Q: What does DFT-r2SCAN give for CuAgAs2O6 [No. 15]?
A: The average QTAIM atomic volume of Ag is 18.1 Å³, the average QTAIM atomic volume of Cu is 14.5 Å³, the average QTAIM atomic volume of As is 8.5 Å³ and the average QTAIM atomic volume of O is 14.9 Å³.

Task: estimate the DFT-r2SCAN result for Ga4Au4Ca3 [No. 71].
Answer: average QTAIM atomic volume of Ca 14.3 Å³, average QTAIM atomic volume of Au 28.0 Å³ and average QTAIM atomic volume of Ga 20.4 Å³

Q: What does DFT-r2SCAN give for Y7Co3 [P21]?
A: The average QTAIM atomic volume of Y is 22.1 Å³ and the average QTAIM atomic volume of Co is 32.8 Å³.

Q: What does DFT-r2SCAN give for K5RbH6 [No. 12]?
A: The average QTAIM atomic volume of Rb is 31.1 Å³, the average QTAIM atomic volume of K is 24.3 Å³ and the average QTAIM atomic volume of H is 21.3 Å³.

Q: What does DFT-r2SCAN give for IrNiLaGe2 [No. 119]?
A: The average QTAIM atomic volume of La is 20.9 Å³, the average QTAIM atomic volume of Ni is 13.6 Å³, the average QTAIM atomic volume of Ir is 21.7 Å³ and the average QTAIM atomic volume of Ge is 17.4 Å³.

Q: What does DFT-r2SCAN give for CuRhB [No. 43]?
A: The average QTAIM atomic volume of Rh is 14.8 Å³, the average QTAIM atomic volume of Cu is 11.8 Å³ and the average QTAIM atomic volume of B is 7.3 Å³.

Task: estimate the r²SCAN+rVV10 result for SnTl2RbBr5 [No. 63].
Answer: average QTAIM atomic volume of Rb 28.5 Å³, average QTAIM atomic volume of Tl 33.4 Å³, average QTAIM atomic volume of Sn 23.1 Å³ and average QTAIM atomic volume of Br 38.9 Å³

Task: estimate the DFT-r2SCAN result for InPt2U2 [No. 127].
Answer: average QTAIM atomic volume of U 20.6 Å³, average QTAIM atomic volume of Pt 24.0 Å³ and average QTAIM atomic volume of In 23.9 Å³

Task: estimate the DFT-r2SCAN result for Sn3Co2 [No. 194].
Answer: average QTAIM atomic volume of Co 14.5 Å³ and average QTAIM atomic volume of Sn 21.7 Å³

Task: estimate the r²SCAN+rVV10 result for VC10N2H8F3 [No. 23].
Answer: average QTAIM atomic volume of N 13.2 Å³, average QTAIM atomic volume of H 5.7 Å³, average QTAIM atomic volume of V 7.8 Å³, average QTAIM atomic volume of C 10.6 Å³ and average QTAIM atomic volume of F 15.4 Å³

Q: What does r²SCAN+U give for PuNaO3 [No. 62]?
A: The average QTAIM atomic volume of Na is 8.4 Å³, the average QTAIM atomic volume of Pu is 14.8 Å³ and the average QTAIM atomic volume of O is 15.1 Å³.

Task: estimate the r²SCAN+U result for HgCuPbO4 [No. 74].
Answer: average QTAIM atomic volume of Pb 13.9 Å³, average QTAIM atomic volume of Cu 10.1 Å³, average QTAIM atomic volume of Hg 20.3 Å³ and average QTAIM atomic volume of O 13.1 Å³

Q: What does DFT-r2SCAN give for ZnAuPtPd [No. 216]?
A: The average QTAIM atomic volume of Pd is 15.5 Å³, the average QTAIM atomic volume of Pt is 18.2 Å³, the average QTAIM atomic volume of Au is 16.8 Å³ and the average QTAIM atomic volume of Zn is 11.0 Å³.

Q: What does DFT-r2SCAN give for SrMgF4 [P21/c]?
A: The average QTAIM atomic volume of Sr is 16.6 Å³, the average QTAIM atomic volume of Mg is 4.5 Å³ and the average QTAIM atomic volume of F is 14.9 Å³.

Q: What does r²SCAN+rVV10 give for beta-V2O5?
A: The average QTAIM atomic volume of V is 6.6 Å³ and the average QTAIM atomic volume of O is 13.0 Å³.

Q: What does DFT-r2SCAN give for GaVNi2 [No. 139]?
A: The average QTAIM atomic volume of Ni is 12.7 Å³, the average QTAIM atomic volume of V is 9.8 Å³ and the average QTAIM atomic volume of Ga is 12.6 Å³.